At the DD-RSH-CAM level, a tantalum atom occupying a boron lattice site in cubic BN shows a distance from the Ta atom to its nearest neighbour, N (charge +2) of 1.84 Å, a displacement of the Ta atom from the lattice site (charge +2) of 0.03 Å, a distance from the Ta atom to its nearest neighbour, N (charge +1) of 1.87 Å, a displacement of the Ta atom from the lattice site (charge +1) of 0.03 Å, a distance from the Ta atom to its nearest neighbour, N (charge 0) of 1.90 Å and a displacement of the Ta atom from the lattice site (charge 0) of 0.02 Å.
According to DD-RSH-CAM, Ta on Ga's site in GaAl7N8 (Cm) (an ordered alloy) has a distance from the Ta atom to its nearest neighbour, N (charge +2) of 1.93 Å, a displacement of the Ta atom from the lattice site (charge +2) of 0.05 Å, a distance from the Ta atom to its nearest neighbour, N (charge +1) of 1.96 Å, a displacement of the Ta atom from the lattice site (charge +1) of 0.16 Å, a distance from the Ta atom to its nearest neighbour, N (charge 0) of 2.04 Å and a displacement of the Ta atom from the lattice site (charge 0) of 0.28 Å.
According to HSE, interstitial Ta in YAl3N4 (Cm) (an ordered alloy) (remark: this charge state isn't settled) has a distance from the Ta atom to its nearest neighbour, N (charge +2) of 1.95 Å, a distance from the Ta atom to its nearest neighbour, N (charge +1) of 2.14 Å, a distance from the Ta atom to its nearest neighbour, N (charge 0) of 2.15 Å and a distance from the Ta atom to its nearest neighbour, N (charge -2) of 1.93 Å.
At the HSE level, a tantalum atom occupying an indium lattice site in ordered In0.125Al0.875N (#8) (ordered phase of the alloy) shows a distance from the Ta atom to its nearest neighbour, N (charge +1) of 1.96 Å, a displacement of the Ta atom from the lattice site (charge +1) of 0.10 Å, a distance from the Ta atom to its nearest neighbour, N (charge 0) of 1.94 Å and a displacement of the Ta atom from the lattice site (charge 0) of 0.21 Å.